DFT results

compound, space group, system, functional, remark, result
Al3Nb, I4/mmm, "interstitial H next to a vacancy of Nb, D022 structure", LAK + defect scattering theory, "not checked against measurements; only the initial slope, as a whole at.% may add far less; may not be converged with the cell's size", isotropic average of the dilute-limit defect resistivity per at.% 93.5 μΩ cm per at.%
polar orthorhombic HfO2 (space group Pca2_1) with 6.25% of the cations replaced by Sc and 3.12% of the anions replaced by H, -, "stress-free, one quasi-random Hf30Sc2O62H2 cell, uniform polarization reversal through the tetragonal structure", LDA, the same calculation in r2SCAN+rVV10 missed its lab check; real films switch at far lower fields, "E_c (intrinsic, max. path slope, forward) 17.6 MV/cm; homogeneous-switching coercive field from the path's steepest slope, backward 16.7 MV/cm"